DFT results

uranium nitride chloride (UNCl) [P4/nmm, No. 129], (100) facet, 7.6 Å film / PBEsol+SOC / maximum spin magnetic moment on a single atom 1.660 Bohr magnetons / largest absolute orbital contribution to an atom's magnetic moment 2.606 Bohr magnetons
MgAl10O16 [R3m], N substituting for O (site 1 of 8), 1 in 16 / r2SCAN (remark: doubtful) / maximum spin magnetic moment on a single atom 0.490 Bohr magnetons